Simulation summary

p(2×2)-O/Ir(111) (0.25 ML, fcc hollow), O atom (bonded to C; one of 2 alike) of intact adsorbed CoCp(CO)2, adsorbed at a surface density of 0.98 × 10¹⁴ per cm²
functional: r2SCAN+rVV10
remark: at best metastable, as a reacted form is lower; a bond of the surface opens
length of the O–C bond: 1.18 Å
z coordinate relative to the highest non-hydrogen atom of the slab without adsorbate: 1.6 Å